First-principles data

reconstructed OH-terminated amorphous InGaZnO4 after addition of HF at 5.2 per nm², recoil ejection of Zn(OH2) from the surface, simulated at 0 K in a 1.16 nm² cell, one trajectory: Zn(OH2) (2 Zn-O and 2 Zn-F bonds to the surface, Zn 2.09 Å below the highest atom) kicked as a whole along the outward normal with 14.45 eV, the departing fragment being the kicked atoms plus any ligands held on them, less any that have broken away; r2SCAN molecular dynamics (remark: may be off, as the trajectory didn't conserve energy well; a learned potential made the glass); magnetic moment within the departing fragment's atomic spheres (at 94.3 fs) 0.17 μB; magnetic moment within the departing fragment's atomic spheres (at 126.86 fs) 0.25 μB; magnetic moment within the departing fragment's atomic spheres (at 177.81 fs) 0.28 μB; magnetic moment within the departing fragment's atomic spheres (at 235.62 fs) 0.36 μB